DFT results

- Ni3GeSi2, (001) film, about 8 Å thick ({101} on the underlying tetragonal axes): DFT (r2SCAN) theoretical E_gap 0.00 eV
- hexagonal CoNiCu2 [P-6m2, hexagonal], (11-20) surface plane, 7.4 Å slab: hybrid DFT (HSE06) theoretical E_gap 0.00 eV
- orthorhombic CdHg4SSe4 [Imm2, orthorhombic]: r2SCAN+D4 theoretical E_gap 0.00 eV
- Fe2CuAl3, thin film exposing the (110) face, thickness ≈ 8 Å, Ag substituted for the outermost Cu: HSE12s theoretical E_gap 0.00 eV
- TlSe-type InGaTe2, (100) surface plane, 12.4 Å slab: HISS theoretical E_gap 0.65 eV
- tetragonal V8Mo [I4/mmm, tetragonal], (101) surface plane, 11.3 Å slab: N12 theoretical E_gap 0.00 eV
- monoclinic Nb3Co2Rh [Cm, monoclinic]: DFT (r2SCAN) theoretical E_gap 0.00 eV
- Y3CuO6 [P-1], (110) surface, 11.5 Å film: DFT-PBEsol theoretical E_gap 0.69 eV
- orthorhombic Sr8MgIn2 [Immm, orthorhombic]: optB88-vdW theoretical E_gap 0.00 eV
- orthorhombic Lu2ZrO5 [Cmcm, orthorhombic], (001) surface plane, 16.1 Å slab: HISS+SOC theoretical E_gap 5.09 eV
- Rh2Co, thin film exposing the (0001) face, ~13 Å slab cut parallel to {111} of the cubic parent structure, with Ru occupying the outermost Rh sites: MS-PBEl theoretical E_gap 0.00 eV
- tetragonal TaCu [P4/nmm, tetragonal]: hybrid DFT (HSE06) theoretical E_gap 0.00 eV